Formula, Case, Theory, Remark, Initial-state O 1s binding-energy shift (relative to its element's mean in the defect-free film) [eV], Initial-state O 1s binding-energy shift (relative to the same atom without the defect) [eV]
amorphous In-Ga-Zn oxide (In:Ga:Zn = 2:1:2), "O atom (bonded to 3 In; 3.18 Å from the defect) at an O vacancy (charge 0; the missing O was bonded to 2 Ga and 1 Zn; nearest metals Ga at 1.3 Å, Zn at 1.9 Å, Ga at 2.7 Å, Zn at 2.8 Å and In at 3.4 Å)", r2SCAN meta-GGA, not checked against measurements; a learned potential made the glass; includes a lasting rearrangement of the glass; with the core hole its sign may differ, -0.27, 0.22
a-InGaZnO (In:Ga:Zn = 3:2:1), "O atom (bonded to 3 In and 1 Zn; 3.59 Å from the defect) at an O vacancy holding one H (charge -1; as H on metal; the missing O was bonded to 1 In, 2 Ga and 1 Zn; nearest metals Ga at 1.8 Å, In at 1.9 Å, Ga at 2.3 Å, Zn at 2.3 Å and Ga at 3.5 Å)", r2SCAN meta-GGA, "not checked against measurements; a learned potential made the glass; metals trap two of the electrons, and in HSE06 such forms are almost never as stable as charge +1; without the cell's charged background, about 0.2 eV higher per unit of positive charge; with the core hole its sign may differ", 0.25, 0.00